formula; symmetry; functional; remark; conduction-band effective mass [m_0]
SbInS3; #161; DFT-PBEsol; -; 3.42
K2SnSeTe; #11; DFT-r2SCAN; -; 0.36
CdSn2Br6; #12; DFT (LDA); -; 0.47
NaNbOCl4; C2; r2SCAN+D3(BJ); doubtful; 1.53
lithium aluminum disulfide (LiAlS2); #166; DFT-PBEsol; -; 0.50
CaZnTeO5; #15; AM05+U; -; 0.37
BaSrLu2Se6; #8; optB88-vdW; -; 1.26
KRbNa2ZrTe4; #3; DFT-r2SCAN; -; 1.28
Mg3Zn3S2Se4; #8; PBEsol+U; -; 0.16
RbMg4Sb3; #123; DFT-r2SCAN; -; 0.38
Na5H4F; #12; DFT-PBEsol; -; 0.54
MgCdZnTeSe2; #6; DFT-r2SCAN; -; 0.14
AgZn2AlS3O; #8; DFT-r2SCAN; -; 0.23
CsRb2MnO4; #82; DFT-PBEsol; -; 1.28
SrAu2O2; I41/amd; DFT-r2SCAN; -; 0.15
SrCoO6I; #149; r2SCAN+rVV10; -; 2.60
KRbCrH5; #47; DFT-PBEsol; "not the ground state; doubtful"; 0.68
SnSi4O9; C2; DFT-HSE06; doubtful; 1.40
B2NP; P-4m2; LAK; -; 0.33
BiCuO2; #194; DFT-r2SCAN; -; 0.41
gallium vanadate (GaVO4); #88; HISS; -; 1.94
Al4P3As; R3m; DFT-r2SCAN; -; 0.32
NaPt2Se3; #166; AK13; -; 0.50
BeCN2; I-4m2; DFT-PBEsol; -; 0.75
La2AlGaO6; R-3; DFT-PBEsol; -; 1.48
KRbTeSe; P3m1; N12-SX; -; 0.26
K2HfCl4Br2; I4/m; AM05; doubtful; 2.01
Sn3Ge2SiN8; #160; DFT-HSE06; -; 0.24
Be2Cd2STe3; #25; DFT-PBEsol; -; 0.16
InAsO4; Cmcm; DFT-r2SCAN; -; 0.30
Ca4O3F2; #12; DFT-r2SCAN; -; 0.56
LiAlC; #216; SCAN; -; 0.27